Computed values

[r2SCAN] Sn at the (11-22)[1-100] symmetric tilt grain boundary in hcp Ru, 1.06 solute atoms per nm² (remark: this method missed its lab check): E_seg at the most stable site (reference: most stable site in bulk Ru, negative = bound) = -0.56 eV